Q: What does HSE06 with spin–orbit coupling give for holes in silver zinc phosphate (P21/c, #14)?
A: The 300 K Seebeck coefficient when doped to 1e+18 carriers per cubic centimeter is 744 uV/K, the 300 K Seebeck coefficient when doped to 1e+19 carriers per cubic centimeter is 546 uV/K, the 300 K Seebeck coefficient when doped to 1e+20 carriers per cubic centimeter is 348 uV/K and the 300 K Seebeck coefficient when doped to 1e+21 carriers per cubic centimeter is 159 uV/K.

Task: estimate the r2SCAN with spin–orbit coupling result for negative charge carriers (e⁻) in GaCa3As3 (Pnma, #62) (remark: The undoped crystal's own electrons and holes change the coefficient by 10 μV/K or more up to 10¹⁸ per cm³ at 900 K, and the second set's often at heavier doping and lower temperature too. Those values hang on the gap, and on giving electrons and holes the same relaxation time. r2SCAN usually makes a gap too narrow. HSE06 gives these bands a gap of 0.95 eV).
Answer: 300 K Seebeck coefficient when doped to 1e+18 carriers per cubic centimeter -474 uV/K, 300 K Seebeck coefficient when doped to 1e+19 carriers per cubic centimeter -279 uV/K, 300 K Seebeck coefficient when doped to 1e+20 carriers per cubic centimeter -103 uV/K and 300 K Seebeck coefficient when doped to 1e+21 carriers per cubic centimeter -18 uV/K

Q: What does HSE06 with spin–orbit coupling give for negative charge carriers (e⁻) in BeLiN (P21/c, #14)?
A: The 300 K Seebeck coefficient when doped to 1e+18 carriers per cubic centimeter is -426 uV/K, the 300 K Seebeck coefficient when doped to 1e+19 carriers per cubic centimeter is -233 uV/K and the 300 K Seebeck coefficient when doped to 1e+20 carriers per cubic centimeter is -79 uV/K.

Q: What does r2SCAN with spin–orbit coupling give for holes in K3Sb2N2O6F7 (C2/m, #12) (remark: The holes are so heavy that they may hop rather than move in bands, which the calculation assumes)?
A: The 300 K Seebeck coefficient when doped to 1e+18 carriers per cubic centimeter is 727 uV/K, the 300 K Seebeck coefficient when doped to 1e+19 carriers per cubic centimeter is 528 uV/K, the 300 K Seebeck coefficient when doped to 1e+20 carriers per cubic centimeter is 330 uV/K and the 300 K Seebeck coefficient when doped to 1e+21 carriers per cubic centimeter is 129 uV/K.

Q: What does r2SCAN with spin–orbit coupling give for negative charge carriers (e⁻) in VTiAgO5 (C2/c, #15)?
A: The 300 K Seebeck coefficient when doped to 1e+18 carriers per cubic centimeter is -522 uV/K, the 300 K Seebeck coefficient when doped to 1e+19 carriers per cubic centimeter is -327 uV/K, the 300 K Seebeck coefficient when doped to 1e+20 carriers per cubic centimeter is -160 uV/K and the 300 K Seebeck coefficient when doped to 1e+21 carriers per cubic centimeter is -60 uV/K.

Q: What does r2SCAN with spin–orbit coupling give for negative charge carriers (e⁻) in PdCaF4 (I4/mcm, #140) (remark: The undoped crystal's own electrons and holes change the coefficient by 10 μV/K or more up to 10¹⁸ per cm³ at 900 K, and the second set's often at heavier doping and lower temperature too. Those values hang on the gap, and on giving electrons and holes the same relaxation time. r2SCAN usually makes a gap too narrow. HSE06 gives these bands a gap of 3.42 eV)?
A: The 300 K Seebeck coefficient when doped to 1e+18 carriers per cubic centimeter is -668 uV/K, the 300 K Seebeck coefficient when doped to 1e+19 carriers per cubic centimeter is -470 uV/K, the 300 K Seebeck coefficient when doped to 1e+20 carriers per cubic centimeter is -276 uV/K and the 300 K Seebeck coefficient when doped to 1e+21 carriers per cubic centimeter is -112 uV/K.

Q: What does HSE06 with spin–orbit coupling give for holes in Mg2BaSe3 (Immm, #71)?
A: The 300 K Seebeck coefficient when doped to 1e+18 carriers per cubic centimeter is 400 uV/K, the 300 K Seebeck coefficient when doped to 1e+19 carriers per cubic centimeter is 211 uV/K, the 300 K Seebeck coefficient when doped to 1e+20 carriers per cubic centimeter is 72 uV/K and the 300 K Seebeck coefficient when doped to 1e+21 carriers per cubic centimeter is 74 uV/K.

Q: What does r2SCAN with spin–orbit coupling give for holes in ZnRb2H4 (Pnma, #62)?
A: The 300 K Seebeck coefficient when doped to 1e+18 carriers per cubic centimeter is 676 uV/K, the 300 K Seebeck coefficient when doped to 1e+19 carriers per cubic centimeter is 477 uV/K, the 300 K Seebeck coefficient when doped to 1e+20 carriers per cubic centimeter is 281 uV/K and the 300 K Seebeck coefficient when doped to 1e+21 carriers per cubic centimeter is 99 uV/K.

Task: estimate the r2SCAN with spin–orbit coupling result for negative charge carriers (e⁻) in molybdenum trioxide (Cmcm, #63) (remark: The undoped crystal's own electrons and holes change the coefficient by 10 μV/K or more up to 10¹⁹ per cm³ at 600 K and up to 10²⁰ at 900 K, and the second set's often at heavier doping and lower temperature too. Those values hang on the gap, and on giving electrons and holes the same relaxation time. r2SCAN usually makes a gap too narrow. HSE06 gives these bands a gap of 1.10 eV).
Answer: 300 K Seebeck coefficient when doped to 1e+18 carriers per cubic centimeter -455 uV/K, 300 K Seebeck coefficient when doped to 1e+19 carriers per cubic centimeter -262 uV/K, 300 K Seebeck coefficient when doped to 1e+20 carriers per cubic centimeter -86 uV/K and 300 K Seebeck coefficient when doped to 1e+21 carriers per cubic centimeter -17 uV/K

Q: What does r2SCAN with spin–orbit coupling give for holes in Li6O5PCl (F-43m, #216) (remark: The holes are so heavy that they may hop rather than move in bands, which the calculation assumes)?
A: The 300 K Seebeck coefficient when doped to 1e+18 carriers per cubic centimeter is 872 uV/K, the 300 K Seebeck coefficient when doped to 1e+19 carriers per cubic centimeter is 674 uV/K, the 300 K Seebeck coefficient when doped to 1e+20 carriers per cubic centimeter is 476 uV/K and the 300 K Seebeck coefficient when doped to 1e+21 carriers per cubic centimeter is 280 uV/K.

Q: What does r2SCAN with spin–orbit coupling give for holes in ordered Mg0.5Zn0.5O (Pmc21, #26)?
A: The 300 K Seebeck coefficient when doped to 1e+18 carriers per cubic centimeter is 707 uV/K, the 300 K Seebeck coefficient when doped to 1e+19 carriers per cubic centimeter is 509 uV/K, the 300 K Seebeck coefficient when doped to 1e+20 carriers per cubic centimeter is 313 uV/K and the 300 K Seebeck coefficient when doped to 1e+21 carriers per cubic centimeter is 137 uV/K.

Q: What does r2SCAN with spin–orbit coupling give for holes in ZnIr2S4 (Fd-3m) (remark: The undoped crystal's own electrons and holes change the coefficient by 10 μV/K or more up to 10¹⁸ per cm³ at 900 K, and the second set's often at heavier doping and lower temperature too. Those values hang on the gap, and on giving electrons and holes the same relaxation time. r2SCAN usually makes a gap too narrow. HSE06 gives these bands a gap of 2.13 eV)?
A: The 300 K Seebeck coefficient when doped to 1e+18 carriers per cubic centimeter is 737 uV/K, the 300 K Seebeck coefficient when doped to 1e+19 carriers per cubic centimeter is 539 uV/K, the 300 K Seebeck coefficient when doped to 1e+20 carriers per cubic centimeter is 342 uV/K and the 300 K Seebeck coefficient when doped to 1e+21 carriers per cubic centimeter is 148 uV/K.